First-principles data

When ZrRhPdCu (Pmmm) is calculated with PET-OMat-S (machine-learned potential), the cell volume per atom is 15.4 Å^3/atom.

When PbFCl-type LaSeF is calculated with mBEEF, the cell volume per atom is 20.8 Å^3/atom.

We ran mBEEF on La$_3$Pb$_2$Ga (P$\bar{3}$m1) and found that its cell volume per atom is 30.5 Å^3/atom.

We ran HSE06 on Ca$_2$Cu$_2$NAs (P$\bar{6}$m2) and found that its cell volume per atom is 16.9 Å^3/atom.